Crystal & Space group & Case & Theory & Remark & Result \\
\hline
Al$_2$Pt & Fm$\bar{3}$m, no. 225 & N substituting for Pt in an off-center position & GGA-PBEsol & not checked against measurements; a lower pair with a displaced host atom isn't counted & ΔE$_f$ relative to the most stable N site (Pt-rich limit set by E$_f$ = 0 for a native defect) 0.30 eV \\
ScSi & Cmcm, no. 63 & pair made of a missing scandium atom and interstitial nitrogen & GGA-PBEsol & not checked against measurements; probably only metastable against splitting into two defects & ΔE$_f$ relative to the most stable N site (Sc-rich limit set by E$_f$ = 0 for a native defect) 5.31 eV; ΔE$_f$ relative to the most stable N site (Si-rich limit set by E$_f$ = 0 for a native defect) 1.20 eV; E$_f$ − E$_f$,min for N sites at mid-range chemical potentials 2.90 eV \\
OsSi & Pm-3m & rearranged defect that began as N on Os's site & RPBE & not checked against measurements; a host atom left its site as it relaxed & ΔE$_f$ relative to the most stable N site (Os-rich limit set by E$_f$ = 0 for a native defect) 1.82 eV; ΔE$_f$ relative to the most stable N site (Si-rich limit set by E$_f$ = 0 for a native defect) 0.00 eV; E$_f$ − E$_f$,min for N sites at mid-range chemical potentials 0.00 eV \\